Task: estimate the HSE06+SOC result for the AlP/Si₁₋ₓGeₓ (x = 0.96875) heterojunction, coherently strained to (110)-oriented ZnS₀.₅Se₀.₅.
Answer: VBO (AlP − Si₀.₀₃₁₂₅Ge₀.₉₆₈₇₅) -1.921 eV, calculated band gap of AlP 2.206 eV and calculated band gap of Si₀.₀₃₁₂₅Ge₀.₉₆₈₇₅ 0.537 eV

Task: estimate the r2SCAN+rVV10 result for the CuAu (101)–Zr-terminated orthorhombic perovskite-structured CaZrO₃ (010) interface (remark: this method failed a lab check: a work of adhesion's change between two substrates).
Answer: work of separation (WoS) 1.13 J/m², adhesion work (no more than twice the surface energy of the metal) 1.13 J/m² and Young's contact angle 101 degrees

Task: estimate the r2SCAN+rVV10 result for the W (110)–α-MoB-structured MoB (112) interface.
Answer: work of separation (WoS) 5.43 J/m², adhesion work (no more than twice the surface energy of the metal) 5.43 J/m², Young's contact angle 67 degrees and equilibrium interface separation deq 1.76 Å

Q: What does r2SCAN with HSE06 band edges give for ZrVSi on GaP (110) (remark: this method failed its lab check)?
A: The electron Schottky barrier is 1.20 eV and the hole Schottky barrier is 1.03 eV.